According to HSEsol, InBN2 (No. 122) (remark: doubtful) has a hole mass (harmonic mean over directions) of 0.520 m_e. At the r2SCAN+rVV10 level, Te at the Cl position (2-fold site) in TaOCl2Br (No. 12) (1 in 12) shows a substitution energy of 2.9 eV. At the HSE level, TiSnS4 (0 0 1) (No. 14) (9.1 Å film) shows an electron affinity of 4.9 eV. According to MS2, NiCdF6 (R-3) has a computed widest gap near the Fermi level of 2.343 eV and a computed gap between filled and empty levels of 2.343 eV. At the r²SCAN level, a neutral native Ag interstitial in Ag3AsO4 (No. 2) (32-atom cell) shows a largest shift of a host atom of 1.293 Å. At the r²SCAN level, PdGa5 (I4/mcm) (remark: doubtful) shows a density of states within about 0.4 eV of the Fermi level of 0.216 states/eV per atom. According to SCAN, purple plague (AuAl2) (Fm-3m) has a density of states within about 0.4 eV of the Fermi level of 0.289 states/eV per atom. At the GGA-PBEsol level, Li at the Au position in Mg2AuGa2 (No. 12) (1 in 6) shows a density of states within about 0.4 eV of the Fermi level of 0.315 states/eV per atom. At the HSE level, Ba3Cu2O5 (0 1 0) (No. 71) (6.1 Å film) shows an ionization energy of 3.9 eV. At the HSE level, the neutral Se vacancy in K2Li2SeTe (No. 99) (48-atom cell) shows a computed widest gap near the Fermi level of 2.123 eV. At the GGA-PBEsol level, the (111) surface of CuSn2 (Fm-3m) (18.5 Å film) shows a surface energy of 0.6 J/m². According to optB88-vdW, a neutral Ti-on-Sb antisite defect (next to 3 Ti and 3 Zr) in Zr3TiSb2As2 (No. 156) (32-atom cell, from the pure elements) (remark: doubtful: it includes the strain energy of another functional's geometry) has a formation energy of 3.6 eV.